Computed values

Calculations on an O atom (bonded to 2 In and 1 Zn; to 3 In and 1 Zn without the defect; 3.00 Å from the defect) at an O vacancy (charge +2; the missing O was bonded to 2 In and 1 Zn; nearest metals Zn at 2.8 Å, In at 2.9 Å, Zn at 3.2 Å, In at 3.3 Å and Ga at 3.6 Å) in InGaZnO4 in a low-density amorphous state at 5.53 g/cm³ with LAK on r²SCAN geometries (remark: such values missed their lab check; a learned potential made the glass) yield a quadrupole coupling C_Q of ¹⁷O of 4.31 MHz.
With scalar-relativistic ωB97M-V, we obtain for an isolated neutral Kr–Rh atom pair (lowest unrestricted SCF solution located) (remark: unlike r2SCAN's) a net number of unpaired spins (0.35 Å apart) of 3, a net number of unpaired spins (2.6 Å apart) of 1, a net number of unpaired spins (2.8 Å apart) of 1 and a net number of unpaired spins (3 Å apart) of 1.
With PBE0-D3(BJ), we obtain for the gas-phase reaction SiMe2F2 → SiMeF2 + Me a Si-C distance to the leaving ligand in the reactant of 1.844 Å, a total Wiberg-Mayer bond order to the leaving ligand of 0.86, a relaxed force constant of the bond that breaks of 315 N/m, a Bader charge on the leaving ligand in the reactant of -0.69 e and an electronic dissociation energy to unrelaxed fragments of 446 kJ/mol.
With HSE06, we obtain for Fe on W's site in free-standing monolayer 2H-WSe2 (remark: r2SCAN+rVV10 and HSE06 give different structures; such sites, shapes and spins missed their lab check) a distance from the Fe atom to its nearest neighbour, Se (charge 0) of 2.55 Å and a Bader charge of the Fe atom (charge 0) of 1.02 e.
With r²SCAN ΔSCF on r²SCAN+rVV10 geometries, we obtain for an N atom (in ClH7HfN3Si; bonded to 2 H and Hf; accepting an H bond from N) of the adsorbed product of the step Hf-N-H* + SiH2Cl2 → Hf-N-SiH2Cl* + HCl (earlier: HfCl4 binds at N-H and loses Cl as HCl, then NH3 replaces the grafted group's Cl with NH2, releasing HCl (three times)) on β-Si3N4(0001) surface with 6.0 NH2 and 6.0 NH groups per nm² (coverage 0.67 × 10¹⁴ cm⁻²) (remark: its lab check passed, but had no case like this; the product may have lower forms) a core-level N 1s binding energy (from the vacuum level of the adsorbate-free surface, calibrated to one measured line) of 401.24 eV, a core-level N 1s binding-energy shift (relative to the substrate's own line) of 0.82 eV, an initial-state part of the N 1s shift (relative to the substrate's own line) of 0.12 eV and a final-state (screening) part of the N 1s shift (relative to the substrate's own line) of 0.70 eV.
Calculations on C15 CaAl2 (space group Fd-3m, cubic) (structure optimized with r2SCAN) with HSE06 yield a ballistic conductance per area (across the (001) plane) of 0.662 ×10¹⁵ S/m², a ballistic conductance per area (across the (110) plane) of 0.658 ×10¹⁵ S/m² and a ballistic conductance per area (across the (111) plane) of 0.611 ×10¹⁵ S/m².
Calculations on zinc-doped ZrO2, antipolar orthorhombic phase (Pbca), 3.12% of cation sites doped, 1.56% of oxygen sites vacant as compensation (zero stress, one Zr31ZnO63 special quasirandom structure (SQS)) with r²SCAN+rVV10 (remark: not checked against measurements) yield a shortest edge of the pseudocubic cell of 5.029 Å, a middle edge of the pseudocubic cell of 5.095 Å and a longest edge of the pseudocubic cell of 5.252 Å.
Calculations on the gas-phase dissociative ionization e⁻ + GeCl4(NHMe2) → GeCl3(NHMe2) + Cl⁺ + 2 e⁻ with ωB97M-V//ωB97X-D3(BJ) (remark: not checked against measurements) yield a thermochemical threshold energy at 0 K of 16.24 eV.